crystal, symmetry, method, remark, result
"As in Si(001) (strain +3.8%, Δμ_Ga = −0.9 eV)", -, r²SCAN, -, surface energy 1.39 J/m²; clearing potential -0.462 eV; distance to a phase boundary 0.44 eV; segregation energy -1.46 eV
"Si in Ge(001) (strain −1.5%, Δμ_Br = −0.05 eV)", -, r²SCAN, -, surface energy 0.283 J/m²; clearing potential -0.834 eV; distance to a phase boundary 0.73 eV; segregation energy -0.221 eV
orthorhombic thulium orthoborate, No. 63, "r²SCAN, for its lowest face", 4f levels left out, surface energy 0.84 J/m²; ionisation energy of the face 6.53 eV
cubic cerium mononitride, No. 225, "r²SCAN, for its lowest face", -, surface energy 0.90 J/m²; work function 1.47 eV